Calculated properties

Compound	Case	Method	Remark	Transition-state energy of an earlier step on adsorption (relative to the separated reactants) [eV]
amorphous Al2O3 surface bearing 7.2 OH groups per nm²	reaction O-H* + SiCl4 → O-SiCl3* + HCl, simulation cell cross-section 1.11 nm²	r²SCAN+rVV10	this method missed its lab check on barriers; a lower path may exist; an adduct forms first, over the path's highest saddle; one patch of a glass that a learned potential made; the slab has a lower form	-0.45